Simulation summary

1. Y-Ag-In compound Y4AgIn (P4/mmm): r2SCAN meta-GGA bulk modulus B0 55 GPa